Calculated properties

La2PdAl4Ge2 (space group I4/mmm, No. 139) by DFT (r2SCAN) → spectral reflectance R(λ) at 450 nm 49 %, spectral reflectance R(λ) at 550 nm 43 %, spectral reflectance R(λ) at 633 nm 44 %, spectral reflectance R(λ) at 650 nm 45 %